Computed values

We ran PBEsol on rhombohedral Ga7P4As2Sb (space group R3m) and found that its G_VRH is 43.34 GPa, its Young's modulus (Voigt–Reuss–Hill average) is 108.5 GPa, its single-crystal elastic constant C11 is 136.1 GPa, its single-crystal elastic constant C12 is 44.92 GPa, its single-crystal elastic constant C13 is 35.51 GPa and its single-crystal elastic constant C33 is 149.3 GPa.